With DFT-r2SCAN, we obtain for triclinic BaAl<sub>2</sub>SiS<sub>6</sub> in P1, No. 1 a mean Ba on-site force constant of 30 N/m, a mean Al on-site force constant of 216 N/m, a mean Si on-site force constant of 318 N/m and a mean S on-site force constant of 158 N/m.

Calculations on electrons in tetragonal BaSr<sub>3</sub>Bi<sub>2</sub>O in I4mm, No. 107 with r2SCAN + SOC (remark: The undoped crystal's own electrons and holes change the coefficient by 10 μV/K or more up to 10¹⁸ per cm³ at 900 K, and the second set's often at heavier doping and lower temperature too. Those values hang on the gap, and on giving electrons and holes the same relaxation time. r2SCAN usually makes a gap too narrow. HSE06 gives these bands a gap of 0.68 eV) yield a 300 K Seebeck coefficient when doped to 1e+18 carriers per cubic centimeter of -321 uV/K, a 300 K Seebeck coefficient when doped to 1e+19 carriers per cubic centimeter of -144 uV/K and a 300 K Seebeck coefficient when doped to 1e+20 carriers per cubic centimeter of -45 uV/K.

Calculations on monoclinic Ag<sub>2</sub>HgGeTeS<sub>3</sub> in Cm, No. 8 with r2SCAN + SOC (remark: The undoped crystal's own electrons and holes change the coefficient by 10 μV/K or more up to 10¹⁸ per cm³ at 300 K, up to 10¹⁹ at 600 K and up to 10²⁰ at 900 K, and the second set's often at heavier doping and lower temperature too. Those values, of which some even have their sign reversed, hang on the gap, and on giving electrons and holes the same relaxation time. r2SCAN usually makes a gap too narrow. HSE06 gives these bands a gap of 0.80 eV) yield an intrinsic carrier concentration at 300 K of 4.7e+16 cm⁻³, an intrinsic carrier concentration at 600 K of 1.9e+18 cm⁻³ and an intrinsic carrier concentration at 900 K of 8.3e+18 cm⁻³.

With DFT-r2SCAN, we obtain for La2ScVS6 in P21/c (at 600 K) a size of cubic forces relative to harmonic forces in per cent for classical thermal motion of 25, a four-phonon percentage of the total scattering rate of heat-carrying phonons of 8 and a percentage of κ<sub>lat</sub> carried by phonon coherences of 26.

Calculations on electrons in Ag2Ga2Se3S in C2 with r2SCAN + SOC yield a 900 K Seebeck coefficient when doped to 1e+18 carriers per cubic centimeter of -381 uV/K, a 900 K Seebeck coefficient when doped to 1e+19 carriers per cubic centimeter of -197 uV/K and a 900 K Seebeck coefficient when doped to 1e+20 carriers per cubic centimeter of -70 uV/K.

Calculations on holes in monoclinic Ca<sub>2</sub>Zr<sub>3</sub>O<sub>8</sub> in C2/m, No. 12 with r2SCAN + SOC yield a 900 K Seebeck coefficient when doped to 1e+18 carriers per cubic centimeter of 838 uV/K, a 900 K Seebeck coefficient when doped to 1e+19 carriers per cubic centimeter of 640 uV/K, a 900 K Seebeck coefficient when doped to 1e+20 carriers per cubic centimeter of 442 uV/K and a 900 K Seebeck coefficient when doped to 1e+21 carriers per cubic centimeter of 244 uV/K.

Calculations on holes in tetragonal ZrP<sub>2</sub>S<sub>6</sub> in P4<sub>2</sub>/m, No. 84 with r2SCAN + SOC yield a 300 K Seebeck coefficient when doped to 1e+18 carriers per cubic centimeter of 622 uV/K, a 300 K Seebeck coefficient when doped to 1e+19 carriers per cubic centimeter of 424 uV/K, a 300 K Seebeck coefficient when doped to 1e+20 carriers per cubic centimeter of 228 uV/K and a 300 K Seebeck coefficient when doped to 1e+21 carriers per cubic centimeter of 54 uV/K.

With DFT-r2SCAN, we obtain for CaIn2P2 in P63/mmc a specific heat c<sub>v</sub> at 298 K of 0.349 J/(g K).